[PBEsol] Al-doped Σ9 (114)[11̄0] symmetric tilt grain boundary of fcc Rh, 1.23 nm² per solute atom (remark: the same calculation in r2SCAN missed its lab check): E_seg at the most favorable segregation site, relative to a substitutional site in bulk Rh (negative if bound) = -0.19 eV